First-principles data

ScAl7N8 (space group Cm), Ta on Sc's site, an ordered alloy / HSE06 hybrid DFT / zero-phonon line for hole capture in charge state +1 3.66 eV / reorganisation energy λ for hole capture by a centre of charge +1 0.84 eV / mean phonon energy ħω for hole capture at q = +1 86 meV / Huang–Rhys factor (lower bound) for hole capture in the +1 charge state 9.8 / classical barrier ΔE_b for non-radiative hole capture in the +1 charge state 2.35 eV / photoluminescence peak energy for radiative recombination of a valence-band hole with the defect in charge state +1 2.82 eV
CaF2 (space group Fm-3m), Ga on Ca's site / r²SCAN with HSE06 band edges (remark: this method missed its lab check on levels) / zero-phonon line for hole capture in charge state -1 5.41 eV / reorganisation energy λ for hole capture by a centre of charge -1 2.06 eV / mean phonon energy ħω for hole capture at q = -1 39 meV / Huang–Rhys factor (lower bound) for hole capture in the -1 charge state 52.6 / classical barrier ΔE_b for non-radiative hole capture in the -1 charge state 1.36 eV / PL band width W(300 K) for hole capture by the -1 state 0.84 eV
Pb2ZrTiO6 (space group R3m), interstitial Cu / r²SCAN with HSE06 band edges (remark: a lower state may be missing) / zero-phonon line energy E_ZPL for capture of an electron by the defect with charge +2 2.01 eV / reorganization energy for electron capture by the q = +2 defect 1.06 eV / ⟨ħω⟩ (e⁻ capture, initial q = +2) 54 meV / classical nonradiative multiphonon (NMP) barrier for electron capture in charge state +2 0.21 eV / emission linewidth at 300 K for electron capture by the +2 charge state 0.64 eV
sapphire (alumina), substitutional Zn impurity at the Al site / HSE06 hybrid DFT (remark: a lower state may be missing; not checked against measurements) / zero-phonon line energy E_ZPL for capture of an electron by the defect with charge 0 7.09 eV / reorganization energy for electron capture by the q = 0 defect 0.85 eV / ⟨ħω⟩ (e⁻ capture, initial q = 0) 82 meV / Huang–Rhys factor (lower bound) for electron capture in the 0 charge state 10.3 / classical nonradiative multiphonon (NMP) barrier for electron capture in charge state 0 11.55 eV / luminescence peak if a centre of charge 0 captures an electron radiatively 6.25 eV
quartz (silica) (space group P3221), substitutional Ag impurity at the Si site / r²SCAN with HSE06 band edges (remark: an unsure finite-size correction) / zero-phonon line for hole capture in charge state -2 4.69 eV / reorganisation energy λ for hole capture by a centre of charge -2 0.88 eV / mean phonon energy ħω for hole capture at q = -2 89 meV / Huang–Rhys factor (lower bound) for hole capture in the -2 charge state 9.9 / classical barrier ΔE_b for non-radiative hole capture in the -2 charge state 4.15 eV / PL band width W(300 K) for hole capture by the -2 state 0.68 eV
zinc-blende AlP (space group F-43m), O on P's site / DD-RSH-CAM (remark: this method missed its lab check on levels) / zero-phonon line for hole capture in charge state 0 1.84 eV / reorganisation energy λ for hole capture by a centre of charge 0 0.51 eV / mean phonon energy ħω for hole capture at q = 0 37 meV / Huang–Rhys factor (lower bound) for hole capture in the 0 charge state 13.7 / classical barrier ΔE_b for non-radiative hole capture in the 0 charge state 0.85 eV / photoluminescence peak energy for radiative recombination of a valence-band hole with the defect in charge state 0 1.32 eV
Si2CN4 (space group Aea2), interstitial Mg / HSE06 hybrid DFT (remark: a lower state may be missing; the carriers may be the host's own; a charge may not be stable; this method missed its lab check on levels) / zero-phonon line for hole capture in charge state +1 3.17 eV / reorganisation energy λ for hole capture by a centre of charge +1 2.22 eV / mean phonon energy ħω for hole capture at q = +1 104 meV / Huang–Rhys factor (lower bound) for hole capture in the +1 charge state 21.2 / classical barrier ΔE_b for non-radiative hole capture in the +1 charge state 0.10 eV
GaAl7N8 (space group Cm), interstitial Cr, an ordered alloy / r²SCAN with HSE06 band edges (remark: a lower state may be missing; an unsure finite-size correction) / zero-phonon line for hole capture in charge state +1 2.85 eV / reorganisation energy λ for hole capture by a centre of charge +1 0.70 eV / mean phonon energy ħω for hole capture at q = +1 87 meV / Huang–Rhys factor (lower bound) for hole capture in the +1 charge state 8.1 / classical barrier ΔE_b for non-radiative hole capture in the +1 charge state 1.64 eV / PL band width W(300 K) for hole capture by the +1 state 0.60 eV